| Formula | Space group | Theory | Formation energy [eV/atom] | observed |
|---|---|---|---|---|
| MnCoSi | P-62m | r²SCAN | -0.44 | - |
| manganese oxide (MnO) | Pa-3 | r²SCAN | -1.83 | MnO (manganosite, Fm-3m): formation enthalpy = -92 kcal/mol (298 K) |
| ZnTh3P2N8 | P-3 | r²SCAN | -1.33 | - |
| B2 Ca1 Ge1 O6 | R-3 | PBE | -2.38 | - |
| rhenium aluminum germanide (ReAlGe) | P4/nmm | r²SCAN | -0.22 | - |
| thorium ruthenium boride (ThRu2B2) | Fddd | PBEsol | -0.56 | - |
| Cu2 Se4 Si1 Zn1 | Pc | r²SCAN | -0.49 | - |
| thallium ruthenium oxide (TlRuO3) | R-3c | r²SCAN | -1.05 | - |
| radium thorium titanium oxide (Ra2ThTiO6) | Amm2 | r2SCANh | -3.43 | - |
| PrPdSn intermetallic | P-62m | PBE | -0.89 | - |
| Si2As4O9F2 | C2 | PBE | -1.88 | - |
| gold uranium telluride (AuUTe) | P4/nmm | PBE | -0.40 | - |